low-density amorphous structure of InGaZnO$_{4}$ at 5.53 grams per cubic centimetre, In atom (bonded to 4 O; to 5 O without the defect; 2.33 Å from the defect) at an O vacancy holding one H (charge +1; as H on metal; the missing O was bonded to 1 In, 1 Ga and 2 Zn; nearest metals Ga at 1.9 Å, Zn at 2.0 Å, In at 2.3 Å, Zn at 2.6 Å and Ga at 3.5 Å) / LAK on r²SCAN geometries (remark: such values missed their lab check, which had only other elements; a learned potential made the glass) / quadrupole coupling constant C_Q of ¹¹⁵In -185 MHz
HfZrO4 (Pc), Cu on Hf's site, polar orthorhombic phase, Hf and Zr in alternate (001) planes, charge +2, spin 3/2, about C1 symmetry, nucleus: O with 1 Zr at 2.22 Å, 1 Hf at 2.25 Å and 1 O at 2.50 Å, with the most spin / HSE (remark: a lower, rearranged state exists) / ¹⁷O principal hyperfine coupling constant (smallest in magnitude) 25.2 MHz / ¹⁷O A-tensor eigenvalue of intermediate magnitude 28.4 MHz / ¹⁷O principal hyperfine coupling constant (largest in magnitude) -103 MHz / core-polarisation term of the isotropic ¹⁷O HFCC 38.5 MHz
gaseous MoCl(NCMe), name: (acetonitrile)chloromolybdenum / r²SCAN-D4//ωB97X-D3(BJ) (remark: not checked against measurements) / anion vertical electron detachment energy (VEDE) 1.65 eV
(0001)-oriented β-Si$_{3}$N$_{4}$ with a mixed surface termination of F (6.0 per nm²) and NH (6.0 per nm²), reaction Si* + F* + HCl(g) → SiCl* + HF(g) at a top Si atom (originally bonded to 3 N and 1 F), surface unit cell of 1.50 nm² / ωB97M-V//r²SCAN+rVV10 (remark: not checked against measurements) / reaction energy of the ligand uptake step 0.60 eV
H-adsorbed Mo(110) (θ = 1.2 H/nm², initially adsorbate-free surface), surface unit cell of 0.84 nm² / r²SCAN+rVV10 / mean QTAIM (Bader) atomic charge in the starting surface, surface Mo subsequently bonded to 1 added H -0.07 e / mean QTAIM (Bader) atomic charge of surface Mo in the modified surface, 1 added H attached 0.09 e / mean Mo–Mo back-bond length before modification, for back bonds that stay intact, surface Mo bonded to 1 of the added H 2.695 Å / avg. Mo-Mo back bond length, modified surface, intact bonds, surface Mo with 1 added H 2.708 Å
complexation equilibrium Cu(H$_{2}$O)$_{4}$⁺ + C$_{3}$H$_{4}$N$_{2}$ = Cu(C$_{3}$H$_{4}$N$_{2}$)(H$_{2}$O)$_{3}$⁺ + H$_{2}$O in aqueous medium, ligand, in any protonation state: pyrazole / r²SCAN-D4/SMD//B3LYP-D4 with no outer waters (remark: the same calculation in ωB97M-V/SMD missed its lab check; the method's mean absolute error on like measurements is 8.8 log units) / base-10 logarithm of the binding constant K at 25 °C 7.3
gaseous AlMe2(OAc)⁺, doublet, cation of: (acetato)dimethylaluminium / ωB97X-D3(BJ) / shortest centre–ligand Al–C bond distance 1.925 Å / longest center-to-ligand Al–C distance 2.210 Å / distance from the aluminum centre to a ligand oxygen atom 1.841 Å / bond angle ∠(C–Al–C) 101 ° / θ$_{min}$(C–Al–O) 106 ° / largest C–Al–O bond angle 134 °
Al–H bond cleavage in AlH(N(CH$_{3}$)$_{3}$)* to form Al(N(CH$_{3}$)$_{3}$)* and H* on Ru(0001) / harmonic transition-state theory on optB88-vdW//rev-vdW-DF2 (remark: the same calculation in rev-vdW-DF2 missed its lab check on barriers) / log₁₀ of the forward rate constant k$_{f}$ (s⁻¹) at 200 °C 12.8 / log₁₀ of the forward rate constant k$_{f}$ (s⁻¹) at 300 °C 12.9 / log₁₀ of the forward rate constant k$_{f}$ (s⁻¹) at 400 °C 13.0 / log10 k$_{b}$ (s⁻¹ per site, unit coverages) at 300 °C 12.6
slab model of the tetragonal HfO$_{2}$ (101) surface (P42/nmc, free-standing, 5 cation layers), indexed with a = 3.6 Å, b = 3.6 Å, c = 5.2 Å, coverage of 1 H$_{2}$O per 45 Å² on each surface / r²SCAN+rVV10 (remark: not checked against measurements) / average metal–OH bond length of surface μ_2-OH 2.20 Å / mean Bader charge of surface μ_2-OH -0.70 e
cubic Li$_{3}$Pb (Fm$\bar{3}$m, no. 225), DFT-r2SCAN optimised crystal structure / r²SCAN + Boltzmann transport with a constant mean free path (remark: this method missed its lab check) / Hall carrier density at 295 K from the absolute value of the average Hall coefficient 2.54 ×10²² cm⁻³ / Hall-effect mobility at 295 K per nm of carrier mean free path 1.92 cm² V⁻¹ s⁻¹
magnesium-doped HfO$_{2}$, antipolar orthorhombic phase (Pbca), 3.12% of cation sites doped, 1.56% of oxygen sites vacant as compensation, polar-phase (111) in-plane lattice, ε$_{∥}$ = 0%, this phase in its lowest-energy epitaxial orientation, single quasirandom Hf$_{31}$MgO$_{63}$ supercell / r²SCAN (remark: not checked against measurements) / theoretical E$_{gap}$ (counting any defect levels) 4.39 eV
B1 MgO, Mg-site Ti (TiMg), charge state +2, free-carrier scattering neglected / PBEsol (partly with r²SCAN force constants) + T-matrix and Boltzmann transport (remark: the same calculation in r2SCAN missed its lab check on dopants that give free carriers; the defect's scattering is probably a little low) / critical defect concentration for a 10% drop in κ$_{L}$ at room temperature 4e+19 per cm³ / critical defect concentration for a 50% drop in κ$_{L}$ at room temperature 7.4e+20 per cm³
ML-MoS$_{2}$ with a substitutional F density of 5.7 nm⁻² on S sites, surface unit cell of 1.40 nm² / HSE06//r²SCAN+rVV10 (remark: a rebuilt layer, which a real surface needn't reach) / modification-induced vacuum level shift, measured against the potential deep inside the slab -0.24 eV
aqueous cleavage of the Si-N bond of Si(NH2)3-NHSiH3 (a cluster model of silicon nitride) by water (helped by acetic acid), 3 extra explicit H2O, [etchant] = 1 M, associative pathway / ωB97M-V/SMD//B3LYP-D4 (remark: this method missed its lab check) / ΔE(IM3, adduct) relative to separated reactants -107.5 kJ mol⁻¹ / electronic energy of the fourth transition state (Si–N bond breaking) with respect to the isolated reactants -68.2 kJ mol⁻¹ / E$_{elec}$(PC) rel. to isolated reactants -176.9 kJ mol⁻¹
electron-impact ion-pair formation from gas-phase Pd(CO) giving CO⁺ + Pd⁻ / ωB97M-V//ωB97X-D3(BJ) (remark: not checked against measurements) / E$_{th}$ (thermochemical, 0 K) 15.53 eV
In2O3 (Ia-3) with Ga on 3.12% of the In sites (9.5×10²⁰ cm⁻³), periodic array of neutral dopants, site beside 6 O, at the undoped r2SCAN lattice, site symmetry -3, no spin-orbit coupling / r²SCAN (remark: not checked against measurements; another form is close in energy, and other methods may prefer it) / number of itinerant carriers in the host bands per dopant 0.00
a-TiO$_{2}$ with an OH site density of 4.1 sites/nm², reaction O-H* + SiMe2(NMe2)2 → O-SiMe2(NMe2)* + HNMe2 (SiMe2(NMe2)2 = bis(dimethylamino)dimethylsilane), 10 Pa gas pressure, 1.46 nm² cell / transition-state theory on rev-vdW-DF2//r²SCAN+rVV10 (remark: not checked against measurements; one patch of a glass that a learned potential made) / E$_{A}$ (Arrhenius) for volatile product desorption at 250 °C 0.46 eV / common logarithm of k$_{des}$ in s⁻¹ for the volatile product at 250 °C 11.5
gaseous GeF(NH2)3⁻, doublet, anion of: triaminofluorogermane / ωB97X-D3(BJ) (remark: the ion is at best metastable) / distance between Ge and F 1.919 Å / shortest centre–ligand Ge–N bond distance 1.890 Å / longest center-to-ligand Ge–N distance 1.979 Å / θ$_{min}$(F–Ge–N) 91 ° / largest F–Ge–N bond angle 174 ° / min ∠N-Ge-N 93 °
gas-phase reaction SiH3CH3 → CH4 + SiH2 / ωB97M-V//PBE0-D3(BJ) (remark: this method missed its lab check on main-group barriers) / ΔH‡_298 (single step) 301.2 kJ mol⁻¹
gaseous La(iPr-fmd)2⁻, singlet, anion of: bis(N,N'-diisopropylformamidinato)lanthanum / ωB97X-D3(BJ) / zero-point energy E$_{ZP}$ 11.747 eV
amorphous Ga-Zn oxide (Ga:Zn = 5:1), O atom (bonded to 2 Ga and 1 Zn; 2.70 Å from the defect) at interstitial H (charge -1; as H on metal; nearest metals Ga at 1.6 Å, Ga at 2.5 Å, Ga at 2.8 Å, Ga at 3.0 Å and Ga at 3.3 Å) / r²SCAN (remark: such values missed their lab check; a learned potential made the glass; usually not the lowest form at this charge) / ¹⁷O C_Q 6.37 MHz / η (EFG) 0.52
gaseous SOF, name: fluorooxosulfur / ωB97M-V//ωB97X-D3(BJ) / proportion of S 3p character in the extra electron's orbital in the optimised anion structure 55 % / proportion of O 2p character in the extra electron's orbital in the optimised anion structure 38 % / r$_{rms}$ of the extra electron's orbital in the relaxed anion 1.5 Å
a-SiO$_{2}$ with an OH site density of 4.1 sites/nm², reaction O-H* + SiMe3(NEt2) → O-SiMe3* + HNEt2 (SiMe3(NEt2) = (diethylamino)trimethylsilane), 1.45 nm² surface unit cell / rev-vdW-DF2//r²SCAN+rVV10 (remark: r2SCAN+rVV10 missed its lab check on barriers; one patch of a glass that a learned potential made; the adsorbed and transition states count from slightly different forms of the surface; the reference surface relaxed to a lower form; the slab has a lower form) / ΔE‡ (from the adsorbed state) 0.39 eV
Cl substituting for Al at the (211) twin boundary in θ-CuAl2, solute concentration per unit boundary area: 2.71 nm⁻² / LAK + Landauer transport (remark: the same calculation in r2SCAN missed its lab check on pure metals' clean boundaries; may include another fault beside the boundary; the solute changed the boundary's structure; may not be converged) / solute contribution to the specific grain boundary resistance 0.172 fΩ m² / RA product 1.12 fΩ m² / mean electron reflection probability 51.1 % / specific Landauer conductance (per unit area) 0.4562 ×10¹⁵ S/m²